Calculated properties

[HSE06] tetragonal Mg₂ZnO₃ (space group P4/mmm, #123), Bi_Zn center, 1 out of 8 (remark: doubtful: it includes the strain energy of another functional's geometry): substitution energy = 6.17 eV
[TM] trigonal La₃RhIn₃Si₂ (space group P31m, #157), Pb_In center, 1 out of 9 (remark: doubtful: it includes the strain energy of another functional's geometry): substitution energy = 0.56 eV
[HSE06] orthorhombic Si₂GeSn (space group I2₁2₁2₁, #24), Ga_Si center (next to 2 Ge and 2 Si), 1 out of 16 (remark: doubtful: it includes the strain energy of another functional's geometry): substitution energy = 0.26 eV
[PBEsol] tetragonal CdSiP₂ (space group I4̄2d, #122), Ta_Cd center, 1 out of 10: substitution energy = 1.96 eV
[r²SCAN] WC-type NbN (space group P6̄m2, #187), Fe_Nb center, 1 out of 18: substitution energy = 2.78 eV
[r²SCAN] orthorhombic KMgTlSiTe₄ (space group I222, #23), Ag_Mg center, 1 out of 4: substitution energy = 2.50 eV
[MACE-MPA-0 (machine-learned potential)] rhombohedral InGaZnO₄ (space group R3m, #160), Ir_In center, 1 out of 7: substitution energy = 3.03 eV
[PBEsol] Hg2ZnTe3 (space group P3m1), Sb substituting for Hg (site 1 of 2), 1 in 8 (remark: doubtful): substitution energy = 1.57 eV
[r²SCAN] Zn2SnGeN4 (space group I-4), Al substituting for Zn (site 1 of 2), 1 in 8: substitution energy = -1.50 eV
[HSE06] hexagonal LaPt₂Ag₃ (space group P6/mmm, #191), Y_La center, 1 out of 6: substitution energy = 0.35 eV
[PBEsol] Sc2RuZn4 (space group P4/nmm), Ga substituting for Zn, 1 in 16: substitution energy = -0.39 eV
[r²SCAN] BaZnGa (space group P63/mmc), Sr substituting for Ba, 1 in 8: substitution energy = -0.04 eV
[SevenNet-l3i5 (machine-learned potential)] monoclinic Sc₂Se₃ (space group C2/c, #15), Ti_Sc center (site 1 of 2), 1 out of 12: substitution energy = 1.58 eV
[PET-OMat-S (machine-learned potential)] orthorhombic Fe₅CoPt₄ (space group Pmmm, #47), Ni_Co center, 1 out of 4: substitution energy = -0.23 eV
[PBEsol] tetragonal BaMgBiF (space group P4/nmm, #129), Ag_Mg center, 1 out of 8: substitution energy = 0.97 eV
[PBEsol] monoclinic ZrO2 (space group P21/c), Na substituting for Zr, 1 in 8: substitution energy = 11.80 eV